Calculated properties

At the DFT-r2SCAN level, Pd₅B [P2₁/c] shows a heat of formation of -0.23 eV per atom. According to DFT-r2SCAN, CsTlO2 [P63/mmc] has a CB to CB+1 separation ΔE at the CBM k-point of 0.91 eV, a minimum energy spacing between the highest and second-highest valence bands near the band edge of 0.00 eV, a lowest hole effective mass in any crystal direction of 1.89 m_e, a largest principal effective mass of holes of 2.23 m_e, a magnitude of the exchange splitting of the valence band edge of 0.00 eV and a VB1–VB2 splitting at the VBM of 0.19 eV. According to DFT-r2SCAN, Co₂Ca₂I [P6₃/mmc] has a heat of formation of -0.51 eV per atom. According to DFT-r2SCAN, Al32B [Pm-3m] (no spin) has a heat of formation of 0.04 eV per atom. According to DFT-r2SCAN, the (111) facet of half-Heusler SnCuMg (remark: on the Mg side of (111), N next to Cu and Mg, H to Cu) has an E_ads(dissociated NH₃, adjacent fragments, r2SCAN) of -1.35 eV. According to DFT-r2SCAN, GaLi₅Ge₂O₈ [Pc] has a net magnetic moment μ of 0.00 Bohr magnetons per atom. According to DFT-r2SCAN, Cu₂Tl₃Br₆ [I4/mmm] has a bulk modulus of 27 GPa. At the HSEsol level, Hg₂₇OS₂₆ [F4̄3m] shows a net magnetic moment μ of 0.00 Bohr magnetons per atom.